Computed values

- a-Al$_{2}$O$_{3}$ with an OH site density of 7.2 sites/nm², reaction [C4H10O3P]* + Mo(cht)(CO)3 → [C4H10O3P]Mo(cht)(CO)2* + CO (Mo(cht)(CO)3 = tricarbonyl(cycloheptatriene)molybdenum) at a full inhibitor layer of butylphosphonic acid (bound by BuPO3H2 + OH* → PC4H10O3* + H2O; 5.4 per nm²), less one molecule per cell,, slab cell with a surface area of 1.11 nm²: HSE06-D3(BJ)//r²SCAN+rVV10 (remark: not checked against measurements; one patch of a glass that a learned potential made; the reference layer relaxed to a lower form; the separated products may be too high; the slab has a lower form) overall reaction energy, separated reactants to separated products 1.84 eV
- a-SiO$_{2}$ with an OH site density of 4.1 sites/nm², reaction BuSH → SBu* + H* (by S-H scission, opening one of the surface's Si-O bonds; BuSH = butanethiol), slab cell with a surface area of 1.45 nm²: ωB97M-V//r²SCAN+rVV10 (remark: not checked against measurements; one patch of a glass that a learned potential made; the slab has a lower form) ΔE$_{rxn}$ (separated reactants → adsorbed products) -0.25 eV
- amorphous Si$_{2}$N$_{2}$O with NH$_{2}$, OH and NH surface densities of 1.7, 3.4 and 3.4 nm⁻², respectively, etch step (*NH)(*O)SiF2 + HCl(g) → (*O)SiClF2···*NH2 (HCl adding across the Si-N back bond; once the site has reacted with 1 HF), Si–F = 1.58/1.60 Å, Si–O = 1.62 Å and Si–N = 1.68 Å at the reacting Si before the step, 1.18 nm² supercell: RPBE//r²SCAN+rVV10 (remark: not checked against measurements; its edge-sharing tetrahedra may be unusually reactive; one patch of a glass that a learned potential made; one site of one small amorphous model; other bonds change too; the surface is metastable, as it has a lower form) ΔE$_{rxn}$ from isolated reactants to product 0.24 eV
- otherwise Cl-covered Si(001)-2×1 with rebonded SB steps, reaction Cl* + H* → HCl(g) (recombinative desorption) at two neighbouring rebonded atoms at a step's foot (Si-Cl and Si-H), 4.73 nm² cell: RPBE//r²SCAN+rVV10 (remark: not checked against measurements) ΔE$_{rxn}$ (separated products) 2.70 eV, energy change of reaction up to the adsorbed products 2.67 eV, desorption energy of the gas-phase product 0.04 eV
- bond-breaking step that turns adsorbed CH$_{3}$CHCH into adsorbed CH$_{3}$CCH plus hydrogen adatom on Al/Co-terminated CoAl(110): optB88-vdW//rev-vdW-DF2 (remark: not checked against measurements) surface reaction energy ΔE, each adsorbate in its own cell -0.71 eV
- a-HfO$_{2}$ with an OH site density of 6.7 sites/nm², reaction O-H* + Hf(NMe2)4 → O-Hf(NMe2)3* + HNMe2 (Hf(NMe2)4 = tetrakis(dimethylamido)hafnium) at a full inhibitor layer of methanesulfonic acid (bound by MeSO3H + OH* → CH3SO3* + H2O; 4.2 per nm²), less one molecule per cell,, slab cell with a surface area of 1.19 nm²: rev-vdW-DF2//r²SCAN+rVV10 (remark: not checked against measurements; one patch of a glass that a learned potential made; the reference layer relaxed to a lower form) ΔE$_{rxn}$ (separated reactants → adsorbed products) -0.31 eV
- the reaction cyclo[CCCHCHCHCH]* → CHCHCHCHCC* on Si-terminated tetragonal WSi2(112): rev-vdW-DF2 (remark: not checked against measurements; the surface itself rearranges) surface reaction energy ΔE, each adsorbate in its own cell 0.64 eV
- bare Ru(0001) surface, reaction SiMe2(C2H4CF3)(NMe2) → C7H15F3NSi* + H* (by C-H scission; SiMe2(C2H4CF3)(NMe2) = (dimethylamino)dimethyl(3,3,3-trifluoropropyl)silane), slab cell with a surface area of 1.01 nm²: rev-vdW-DF2//r²SCAN+rVV10 (remark: not checked against measurements) energy of the adsorbed products relative to the separated reactants, with surface annealing -1.96 eV